Computed values

| crystal | system | theory | remark | mean phonon relaxation rate due to defect scattering at 2 THz [ns⁻¹] | mean phonon relaxation rate due to defect scattering at 3 THz [ns⁻¹] | mean phonon relaxation rate due to defect scattering at 4 THz [ns⁻¹] | mean phonon relaxation rate due to defect scattering at 6 THz [ns⁻¹] | mean phonon relaxation rate due to defect scattering at 8 THz [ns⁻¹] | mean phonon relaxation rate due to defect scattering at 12 THz [ns⁻¹] |
|---|---|---|---|---|---|---|---|---|---|
| w-AlN | aluminum-site tantalum, charge +1, 1 unpaired electron, no free-carrier scattering, 1e20 defects/cm³ | r2SCAN + T-matrix and Boltzmann transport | this method missed its lab check on dopants that give free carriers; the defect's scattering is probably a little low; leaves out scattering by the defect's spin or reorientation; the force constants are rough | 40 | 220 | 190 | 85 | 97 | 100 |